Calculated properties

hexagonal PtHf₄N₃ (P6₃/mmc) by DFT (PBEsol) => energy of formation -1.6 eV/atom
orthorhombic antimony (Cmce) by r2SCAN+D4 => energy of formation 0.0 eV/atom; vs experimental value: Sb (amorphous, IV, explosive): formation enthalpy 2.54 kcal/mol, or 0.11 eV/atom (298 K, relative to crystalline Sb III)